Simulation summary

Within r2SCAN, Sn₂Pt₄La (space group I4/mcm) is found to have a 450 nm reflectance of 50 %, a 550 nm reflectance of 51 %, a 633 nm reflectance of 53 % and a 650 nm reflectance of 53 %.

Np₂RbCl₇ (space group Cmmm) was studied in r2SCAN+rVV10, where its magnetisation μ0M equals 0.29 T.